r²SCAN+rVV10 run on IrMoTi2 [Fm-3m, cubic], (331) facet finished: surface energy γ = 3.18 J m⁻²
r²SCAN+rVV10 run on AgCuAl2O4 [P-6m2], (10-10) surface finished: surface energy γ = 1.32 J m⁻²
r2SCAN meta-GGA run on Tl2Pd3Ba [P6mm, hexagonal], (20-21) facet finished: surface energy γ = 0.84 J m⁻²
r2SCAN meta-GGA run on CuSmS2 [P21/c, monoclinic], (011) facet finished: surface energy γ = 0.62 J m⁻²
r2SCAN meta-GGA run on Cu3SbS3 [P212121], (010) surface (remark: perhaps lowered by a distortion) finished: surface energy γ = 0.36 J m⁻²
r2SCAN meta-GGA run on Co2GaAl [P4/mmm], (103) surface finished: surface energy γ = 2.22 J m⁻²
r²SCAN+rVV10 run on SnCdGeAsP [P1, triclinic], (011) facet (remark: perhaps lowered by a distortion) finished: surface energy γ = 0.65 J m⁻²
r²SCAN+rVV10 run on Ba3In4Bi4 [Immm], (001) surface finished: surface energy γ = 0.48 J m⁻²
r2SCAN meta-GGA run on Nb3Ru4Zn [P4/mmm], (201) surface finished: surface energy γ = 2.56 J m⁻²
r²SCAN+rVV10 run on HgTeSe2 [P21/c], (101) surface finished: surface energy γ = 0.36 J m⁻²
r2SCAN meta-GGA run on GaPd4Ge3 [Cm, monoclinic], (110) facet finished: surface energy γ = 0.98 J m⁻²
r2SCAN meta-GGA run on alpha-Zr, (0001) facet finished: surface energy γ = 1.76 J m⁻² [experiment: Zr (α (hcp), P63/mmc): mean surface energy 1.9 J/m²]
r2SCAN meta-GGA run on Cd3Zr3O [Fd-3m, cubic], (110) facet finished: surface energy γ = 1.32 J m⁻²
DFT-LDA run on YCo(CN)6 [P63/mmc], (11-22) surface, no spin (remark: may be polar) finished: surface energy γ = 0.74 J m⁻²
r2SCAN meta-GGA run on La3Ni3Si7 [Amm2], (102) surface, no spin finished: surface energy γ = 1.37 J m⁻²
r2SCAN meta-GGA run on WMo7 [Im-3m], (310) surface finished: surface energy γ = 3.47 J m⁻²